Simulation summary

HSE06 run on near-interfacial V_O defect with one Se atom added, a-SiO₂ on a-InGaZnO₄, 0.8 Å deep in a-InGaZnO₄, measured from interface 1 (remark: one site in one model; this method missed its lab check) finished: isotropic Se-77 hyperfine coupling of the atom with the most spin (charge state +1) = 131.5 MHz